DFT results

crystal  space group  system  method  result
Ga$_{3}$PAs$_{2}$  Cm, no. 8  -  GFN1-xTB (tight binding)  atomic volume 23 Å3/atom
AuAg$_{7}$InSn  Pm, no. 6  [001] axis strained uniaxially by +1.6%  r2SCAN  largest In–ligand distance in the first coordination shell 3.189 Å; average transverse strain -0.565 %